First-principles data

Calculations on the band of the rock of CH3 bonded to O (6 modes per cell) at the reacting site before the step O-Hf(OMe)3* + H2S → O-Hf(OMe)2(SH)* + MeOH (earlier: Hf(OMe)4 monomer binds at O-H and loses OMe as MeOH) on alpha-cristobalite SiO2 (101) surface carrying 4.9 × 10¹⁴ single silanols/cm² (computational cell 1.6 nm² in area) with PBEsol (remark: not checked against measurements; rough, from few k-points) yield an IR band intensity per simulation cell (sum over both field directions parallel to the surface) of 66 km/mol.